formula & symmetry & case & theory & remark & result & experimental value \\
\hline
Al$_{2}$C$_{4}$Ti$_{3}$W$_{3}$ & P3m1, trigonal & at the lattice parameters of Zr$_{3}$W$_{3}$Al$_{2}$C$_{4}$ & PBEsol & - & electronic density of states near the Fermi level (within about 0.4 eV) 0.459 states/eV per atom & - \\
SrTiO$_{3}$ (strontium titanium trioxide) & Amm2, orthorhombic & - & HSE06 & - & calculated E$_{gap}$ 3.32 eV & SrTiO3 (perovskite, Pm-3m): band gap = 3.3 eV \\
GeS$_{2}$Sn & - & sheet, uniaxial ΔL/L$_{0}$ = -0.75% along the in-plane direction orthogonal to a shortest lattice vector & rev-vdW-DF2 & - & electron affinity 3.97 eV & - \\
Ti (titanium) & Fm$\bar{3}$m, cubic & - & EAM (force field) & - & incompressibility 99 GPa & Ti (α (hcp), P63/mmc): bulk modulus = 105.1 GPa \\
Zn2SSe & P3m1 & - & r²SCAN & - & lowest ω$_{opt}$(Γ) (< 0 if imaginary) 62.66 cm-1 & - \\
SnZn2O3 & I-4m2 & - & MACE-MPA-0 (machine-learned potential) & - & volume 14.4 Å³ per atom & - \\
B2 nickel monoaluminide & - & +3.6% uniaxial strain parallel to [001] & PBEsol & doubtful & E$_{strained}$ − E$_{unstrained}$ 5.784 meV/atom & - \\
Al$_{3}$GaIn$_{4}$N$_{8}$ & Cm, monoclinic & +0.5% biaxial strain parallel to (001) & PET-OMat-S (machine-learned potential) & - & E$_{strained}$ − E$_{unstrained}$ 0.589 meV/atom; average in-plane stress (σ$_{xx}$ + σ$_{yy}$)/2 (tensile > 0) 1.371 GPa & - \\
O$_{2}$P$_{2}$Te & I4/mmm, tetragonal & - & PBEsol & - & volume 13.8 Å³ per atom & - \\
ScAl2N3 & P63mc & +1.12% shear strain between [1-100] and [11-20] & HSEsol & - & calculated smallest direct gap 4.491 eV & - \\
GeLi$_{2}$PbSe$_{4}$ & I$\bar{4}$, tetragonal & - & PBEsol & - & hole effective mass m$_{h}$* harmonically averaged over directions 0.783 m₀ & - \\
SeTeZn$_{2}$ & P$\bar{4}$m2, tetragonal & uniaxially strained by +2% along [110], zero transverse strain & PBE & without LO-TO splitting & highest optical phonon frequency at Γ 178 cm-1 & - \\